When the RhSi/BeTe(110) metal-semiconductor junction is calculated with r2SCAN with HSE06 band edges (remark: this method failed a lab check: a barrier's change between two contacts on one III–V crystal; this method failed a lab check: a barrier's change between two nitrides or other such compounds on Si or Ge), the n-type barrier height is 1.85 eV and the p-type barrier height is 0.555 eV.
We ran r2SCAN+rVV10 with HSE06 band edges on TiIr₃(110) [Pm-3m] on AlN(11-20) [P6₃mc] (remark: this method failed a lab check: a barrier's change between two metals on one substrate) and found that its n-type barrier height is 3.03 eV and its p-type barrier height is 2.61 eV.
We ran r2SCAN+rVV10 with HSE06 band edges on Mo(110) on Ca-ended CaZrO3(010) (orthorhombic perovskite structure) and found that its n-type barrier height is 1.34 eV.
We ran r2SCAN+rVV10 with HSE06 band edges on Au(111) [Fm-3m] on MgWO₄(010) [P2/c] (remark: this method failed a lab check: a barrier's change between two metals on one substrate) and found that its n-type barrier height is 1.76 eV and its p-type barrier height is 3.05 eV.
When TiN(100) [Fm-3m] on TiO₂(100) [P4₂/mnm] is calculated with r2SCAN+rVV10 with HSE06 band edges (remark: this method failed a lab check: a barrier's change between two metals on one substrate), the n-type barrier height is 0.465 eV and the p-type barrier height is 2.91 eV.
We ran r2SCAN with HSE06 band edges on Re on In2AsP(001) (remark: this method failed a lab check: a barrier's change between two contacts on one III–V crystal; this method failed a lab check: a barrier's change between two nitrides or other such compounds on Si or Ge) and found that its n-type barrier height is -0.00184 eV and its p-type barrier height is 0.753 eV.
When CuPd(110) on Y2SiO5(−111) (X2 oxyorthosilicate structure) is calculated with r2SCAN+rVV10 with HSE06 band edges, the n-type barrier height is 3.26 eV.
We ran r2SCAN+rVV10 with HSE06 band edges on monolayer SnS2 on Ag(111) (remark: this method failed a lab check: a barrier's change between two contacts, against spectra) and found that its n-type barrier height is 0.138 eV and its p-type barrier height is 2.33 eV.